DFT results

trigonal C1 N5 Zr6 (space group P-3m1, No. 164) / DFT-LDA / formation energy -1.99 eV/atom
RbZnP (space group P63/mmc) / MACE-MPA-0 (machine-learned potential) / formation energy -0.42 eV/atom
HfZr2Ru3Fe3Si3 (space group Imm2) / DFT (PBEsol) / formation energy -0.64 eV/atom
tetragonal As1 Au3 Te4 (space group I-42m, No. 121) / HSE06 hybrid DFT / formation energy 0.01 eV/atom